Calculated properties

According to DFT-r2SCAN, a wurtzite InSb(11-20) slab (9.2 Å film) has an average nearest-neighbour interatomic distance of 2.816 Å, an extent of the slab's atomic coordinates along the surface normal of 7.475 Å and a smallest interatomic separation of 2.800 Å.

At the DFT-PBEsol level, a VNbS$_{4}$(010) slab (Cmmm) (12.4 Å film) shows an average nearest-neighbour interatomic distance of 2.300 Å, an extent of the slab's atomic coordinates along the surface normal of 11.89 Å and a smallest interatomic separation of 2.186 Å.

According to DFT-PBE, a HfZr$_{2}$N$_{3}$(010) slab (Pmmn) (6.9 Å film) has an average nearest-neighbour interatomic distance of 2.215 Å, an extent of the slab's atomic coordinates along the surface normal of 4.773 Å and a smallest interatomic separation of 2.137 Å.

According to PBE+D3(BJ), a two-dimensional structure of NbOI$_{2}$ (C2) (1 layer) has an average nearest-neighbour interatomic distance of 2.347 Å, a thickness d from the bottommost to the topmost atom of 4.600 Å, a cell length a of 3.887 Å and a b-axis length of 7.490 Å.

According to DFT-r2SCAN, a MgCdTe$_{2}$(11-20) slab (P3m1) (4.6 Å film) has an average nearest-neighbour interatomic distance of 2.741 Å, an extent of the slab's atomic coordinates along the surface normal of 2.819 Å and a smallest interatomic separation of 2.726 Å.

According to DFT-PBE, a Pb$_{2}$SSe(11-20) slab (R-3m) (4.3 Å film) has an average nearest-neighbour interatomic distance of 2.758 Å, an extent of the slab's atomic coordinates along the surface normal of 1.985 Å and a smallest interatomic separation of 2.726 Å.

At the DFT-PBEsol level, the (110) surface of Au (Fm-3m) (17.3 Å film) shows an average nearest-neighbour interatomic distance of 2.855 Å, an extent of the slab's atomic coordinates along the surface normal of 15.78 Å and a smallest interatomic separation of 2.817 Å.

At the DFT-PBEsol level, a Ta$_{2}$AsP(010) slab (Imm2) (5.1 Å film) shows an average nearest-neighbour interatomic distance of 2.506 Å, an extent of the slab's atomic coordinates along the surface normal of 3.381 Å and a smallest interatomic separation of 2.446 Å.